Calculated properties

Ta2VC2(11-20) slab (R-3m), slab thickness = 4.6 Å / r²SCAN / density of states within about 0.2 eV of the Fermi level 0.735 states/eV per atom